r²SCAN+D3(BJ) predicts that a neutral S-site vacancy (4-fold site) in Li6SiWS8 in P-42m, No. 111 (32-atom supercell) (remark: doubtful: the average over energy may be far from the value at the Fermi level itself, and can even change the other way) has a N(E) within ~0.4 eV of E_F of 0.275 states/eV per atom.

DFT-LDA predicts that a neutral O interstitial in WRuIr2O8 in Cmmm (24-atom cell) has a N(E) within ~0.4 eV of E_F of 0.405 states/eV per atom.